Rh$_{9}$Sb$_{10}$ (rhodium antimonide) [C2/m] by GGA-PBE -> computed energy gap 0.00 eV